CdTe, F_{Te}-V_{Cd} pair, charge -1, atom: Te with 3 Cd at 2.77 to 2.79 Å, 2.5 Å from the defect by PBEsol ΔSCF on r2SCAN geometries (remark: such values missed their lab check, which had only other elements) => core-level Te 3d binding-energy shift (relative to the perfect crystal) -0.67 eV
Si, Te_{Si}-Zn_{Si} pair, charge 0, atom: Te with 3 Si at 2.59 Å and 1 Zn at 2.67 Å, part of the defect by HSE06 ΔSCF on r2SCAN geometries (remark: such values missed their lab check, which had only other elements; one k-point can split like atoms by about 0.3 eV) => core-level Te 3d binding-energy shift (relative to Te on Si's site at charge +2) -1.02 eV